Simulation summary

Q: What does PBE give for cubic Ba2CaReO6 (space group Fm-3m, #225)?
A: The largest atomic moment is 0.25 μB, the magnetisation is 0.00 T, the size of the spin polarisation at Fermi level is 0.0 % and the lead of parallel spins over the best other order is -1 meV per magnetic atom.

Q: What does r2SCAN give for rhombohedral K3Co2H9 (space group R3m, #160) (spin-paired calculation)?
A: The energy of formation is -0.23 eV/atom.

Q: What does r²SCAN+rVV10 give for Ag2TcCl6 (space group R-3)?
A: The theoretical least direct gap is 1.64 eV.

Task: estimate the r2SCAN result for monoclinic LiInSi2O6 (space group C2/c, #15).
Answer: density 4.03 g/cm³, energy above competing phases 0 meV/atom and cohesive energy 5.69 eV/atom